First-principles data

NaGeIrO4 (P4122) by r2SCAN → heat of formation -1.5 eV atom⁻¹
monoclinic Ag2I6Te (Cc) by r2SCAN → heat of formation -0.2 eV atom⁻¹
monoclinic Co2Fe2HfMnO8 (C2/m) by r²SCAN+U → heat of formation -2.0 eV atom⁻¹
strontianite (CO3Sr) by r2SCAN → heat of formation -2.5 eV atom⁻¹ [experiment: formation enthalpy -1225.8 kJ/mol (strontianite, 298 K)]
tetragonal C4CdCuN4Rb (I-4m2) by r2SCAN → heat of formation 0.3 eV atom⁻¹
Ba2Ag9Al6Ge2 (R-3m) by r2SCAN → heat of formation -0.1 eV atom⁻¹
LaAuS2 (R-3m) by r2SCAN → heat of formation -1.5 eV atom⁻¹
tetragonal Au2Lu2Mn (P4/mbm) by r2SCAN → heat of formation -0.6 eV atom⁻¹
rhombohedral Ca8Ge5Pd30Sc2 (R-3m) by r2SCAN → heat of formation -0.7 eV atom⁻¹
orthorhombic CoCs4O2Te (Cmmm) by r2SCAN → heat of formation -1.3 eV atom⁻¹
rhombohedral MgMnTe3V (R3m) by r²SCAN+rVV10 → heat of formation -0.6 eV atom⁻¹
rhombohedral BMg3N3 (R-3c) by r2SCAN → heat of formation -0.9 eV atom⁻¹